DFT results

crystal & space group & case & method & remark & Voronoi spin population of the atom [electrons] \\
\hline
silicon-I & - & substitutional Pt neighboring substitutional B, charge 0, spin 1/2, about C3v symmetry, nucleus: Si with 4 Si at 2.35 to 2.38 Å, 7.83 Å from the atom with the most spin, mean of 3 alike & PBEsol on HSE06 geometries & - & 0.010 \\
hafnium dioxide (HfO$_{2}$) & Pca2$_{1}$ & vacant O site, charge +1, spin 1/2, on the O site with 3 Hf at a mean 2.10 Å, about C1 symmetry, nucleus: Hf with 6 O at 2.01 to 2.22 Å, 3.95 Å from the atom with the most spin & PBEsol on HSE06 geometries & the electron may be partly the host's own & 0.144 \\
4H-silicon carbide & P6$_{3}$mc & C interstitial neighboring a B-for-Si substitution, 4H polytype, charge 0, spin 1/2, on the hexagonal site of Si, about Cs symmetry, nucleus: C with 1 C at 1.52 Å and 3 Si at 1.84 to 1.94 Å, 1.52 Å from the atom with the most spin & r2SCAN on HSE06 geometries & - & 0.003 \\
alpha-quartz silicon dioxide & P3$_{2}$21 & N-for-O substitution neighboring an As-for-Si substitution, charge -1, spin 1/2, about C1 symmetry, nucleus: Si with 4 O at 1.61 to 1.62 Å, 3.14 Å from the atom with the most spin & PBEsol on HSE06 geometries & this charge is never the stable one & 0.007 \\
beta-silicon nitride & - & C-for-Si substitution neighboring a C-for-Si substitution, charge -1, spin 1/2, about C1 symmetry, nucleus: Si with 4 N at 1.73 to 1.78 Å, 2.99 Å from the atom with the most spin & PBEsol on HSE06 geometries & this charge is never the stable one & 0.016 \\